Calculated properties

PBEsol run on Ti2Mo2CN (space group Imm2), (010) surface, 6.3 Å film finished: vacuum work function = 4.00 eV